BAs, doped with 10^19.2 cm⁻³ Be, grown at 900 °C with anion share 1 by VASP (PBEsol with hybrid band edges) -> log10 of the free hole concentration p in cm⁻³ 19.20, acceptor energy level 0.0474 eV, base-10 logarithm of the equilibrium solubility in cm⁻³ 19.22, supersaturation of the dopant -0.0101 eV
CdTe containing 10^17.75 Li atoms/cm³, grown at 1000 °C and anion richness 1 (0 = anion-poor, 1 = anion-rich) by our DFT code (r2SCAN) -> log10 of the free hole concentration p in cm⁻³ 19.15, base-10 logarithm of the equilibrium solubility in cm⁻³ 21.40, supersaturation of the dopant -1.07 eV
SnSe containing 10^19.9 Na atoms/cm³, grown at 660 °C and anion richness 1 (0 = anion-poor, 1 = anion-rich) by HSE (33% exact exchange) defect energies in mass action -> log10 of the free hole concentration p in cm⁻³ 19.94, log10 of the compensating charge concentration in cm⁻³ 16.73, base-10 logarithm of the equilibrium solubility in cm⁻³ 20.03, supersaturation of the dopant -0.0481 eV
Ag-doped (10^17 cm⁻³) SnSe alloyed with 35% SnS and grown at 360 °C with an anion share of 1 by VASP (PBEsol with hybrid band edges) -> log10 of the free hole concentration p in cm⁻³ 18.46, log10 of the compensating charge concentration in cm⁻³ 12.63, base-10 logarithm of the equilibrium solubility in cm⁻³ 18.59, supersaturation of the dopant -0.228 eV